Simulation summary

MgSe8Zn7 in F-43m, Sb_Zn, ordered-alloy cell, site 4b, Se coordination number 4, mean interatomic distance to these Se atoms 2.47 Å / DD-RSH-CAM / shortest Sb–Se separation, defect charge 0 2.73 Å / Sb displacement from the ideal lattice site, charge state 0 0.83 Å / shortest Sb–Zn separation, defect charge -1 2.66 Å / Sb displacement from the ideal lattice site, charge state -1 0.80 Å